Simulation summary

Calculations on interstitial H in wurtzite GaN (P63mc) (charge 0, spin 1/2, about C3v symmetry, nucleus: N with 4 Ga at 1.94 to 1.98 Å and 1 H at 2.14 Å, 2.14 Å from the atom with the most spin, mean of 3 alike) with HSE06 (remark: this charge is never the stable one) yield a principal ¹⁴N hyperfine value (smallest in size) of 14.8 MHz, a principal ¹⁴N hyperfine value (middle in size) of 14.8 MHz, a principal ¹⁴N hyperfine value (largest in size) of 24.7 MHz and a core-polarization part of the isotropic ¹⁴N hyperfine coupling of -2.92 MHz.
With HSE06, we obtain for the point defect C(N) in 2H-aluminium nitride (charge +1, spin 1, about C1 symmetry, nucleus: N with 4 Al at 1.87 to 1.91 Å, 3.09 Å from the atom with the most spin, mean of 3 alike) a principal ¹⁴N hyperfine value (smallest in size) of 0.19 MHz, a principal ¹⁴N hyperfine value (middle in size) of 0.22 MHz, a principal ¹⁴N hyperfine value (largest in size) of 5.90 MHz and a core-polarization part of the isotropic ¹⁴N hyperfine coupling of -1.77 MHz.
With HSE06, we obtain for the V(O)–N(O) pair in baddeleyite (zirconium(IV) oxide) (charge 0, spin 1/2, on the O site with 4 Zr at a mean 2.21 Å and the O site with 3 Zr at a mean 2.09 Å, about C1 symmetry, nucleus: N with 4 Zr at 2.09 to 2.24 Å, part of the defect, 4.41 Å from the atom with the most spin) a principal ¹⁴N hyperfine value (smallest in size) of -0.49 MHz, a principal ¹⁴N hyperfine value (middle in size) of -0.79 MHz, a principal ¹⁴N hyperfine value (largest in size) of 3.88 MHz and a core-polarization part of the isotropic ¹⁴N hyperfine coupling of -0.75 MHz.
With HSE06, we obtain for the V(N)–V(B) pair in cubic boron nitride (charge -1, spin 1/2, about Cs symmetry, nucleus: N with 3 B at 1.47 to 1.49 Å, 2.74 Å from the atom with the most spin, mean of 2 alike) a principal ¹⁴N hyperfine value (smallest in size) of 7.40 MHz, a principal ¹⁴N hyperfine value (middle in size) of 7.47 MHz, a principal ¹⁴N hyperfine value (largest in size) of 23.3 MHz and a core-polarization part of the isotropic ¹⁴N hyperfine coupling of -4.96 MHz.
Calculations on the point defect As(Si) in beta-trisilicon tetranitride (P6_3/m, hexagonal) (charge -2, spin 1/2, about C1 symmetry, nucleus: N with 2 Si at 1.64 Å, 2.46 Å from the atom with the most spin) with HSE06 (remark: this charge is never the stable one) yield a principal ¹⁴N hyperfine value (smallest in size) of 37.7 MHz, a principal ¹⁴N hyperfine value (middle in size) of 37.8 MHz, a principal ¹⁴N hyperfine value (largest in size) of 55.5 MHz and a core-polarization part of the isotropic ¹⁴N hyperfine coupling of -5.16 MHz.
With HSE06, we obtain for F on C's site next to N on C's site in 4H-SiC (P63mc) (4H polytype, charge -1, spin 1/2, on the hexagonal site of C and the quasi-cubic site of C, about C1 symmetry, nucleus: N with 3 Si at 1.73 to 1.80 Å, part of the defect, 3.96 Å from the atom with the most spin) a principal ¹⁴N hyperfine value (smallest in size) of -0.08 MHz, a principal ¹⁴N hyperfine value (middle in size) of -0.09 MHz, a principal ¹⁴N hyperfine value (largest in size) of 0.20 MHz and a core-polarization part of the isotropic ¹⁴N hyperfine coupling of -0.03 MHz.
Calculations on the V(Al)–N(O) pair in α-aluminum(III) oxide (R-3c, rhombohedral) (charge -1, spin 1/2, about C1 symmetry, nucleus: N with 1 O at 1.42 Å and 2 Al at 2.00 to 2.01 Å, part of the defect and with the most spin) with HSE06 yield a principal ¹⁴N hyperfine value (smallest in size) of 0.71 MHz, a principal ¹⁴N hyperfine value (middle in size) of 2.35 MHz, a principal ¹⁴N hyperfine value (largest in size) of 133 MHz and a core-polarization part of the isotropic ¹⁴N hyperfine coupling of -43.4 MHz.
With HSE06, we obtain for N on O's site next to interstitial F in alpha-quartz SiO2 (P3221) (charge +1, spin 1/2, about C1 symmetry, nucleus: N with 1 F at 1.33 Å and 2 Si at 1.84 to 1.85 Å, part of the defect and with the most spin) a principal ¹⁴N hyperfine value (smallest in size) of -5.10 MHz, a principal ¹⁴N hyperfine value (middle in size) of -6.58 MHz, a principal ¹⁴N hyperfine value (largest in size) of 122 MHz and a core-polarization part of the isotropic ¹⁴N hyperfine coupling of -42.3 MHz.
With HSE06, we obtain for the H(i)–N(O) pair in anatase titanium(IV) oxide (charge +1, spin 1/2, about Cs symmetry, nucleus: N with 1 H at 1.03 Å and 3 Ti at 2.07 to 2.47 Å, part of the defect and with the most spin) (remark: this charge is never the stable one) a principal ¹⁴N hyperfine value (smallest in size) of -12.8 MHz, a principal ¹⁴N hyperfine value (middle in size) of -15.0 MHz, a principal ¹⁴N hyperfine value (largest in size) of 101 MHz and a core-polarization part of the isotropic ¹⁴N hyperfine coupling of -38.9 MHz.
Calculations on the H(i)–H(i) pair in sinoite (disilicon dinitride oxide) (charge +1, spin 1/2, about C1 symmetry, nucleus: N with 1 H at 1.06 Å and 3 Si at 1.82 to 1.84 Å, 2.55 Å from the atom with the most spin) with HSE06 (remark: this charge is never the stable one) yield a principal ¹⁴N hyperfine value (smallest in size) of 7.95 MHz, a principal ¹⁴N hyperfine value (middle in size) of 7.97 MHz, a principal ¹⁴N hyperfine value (largest in size) of 18.4 MHz and a core-polarization part of the isotropic ¹⁴N hyperfine coupling of -3.19 MHz.